First-principles data

rhombohedral AgNO3 (space group No. 161) was studied in r2SCAN+rVV10, where its change of the mean refractive index with pressure equals 18.68 10⁻³ per GPa, its largest acousto-optic figure of merit for longitudinal sound equals 33.8 10⁻¹⁵ s³/kg and its largest Brillouin figure n⁷p²/ρv equals 597.2 10⁻⁹ m² s/kg.
Within r2SCAN meta-GGA, tetragonal Pt2Cu2Ga (space group No. 139) is found to have an energy of formation of -0.36 eV per atom.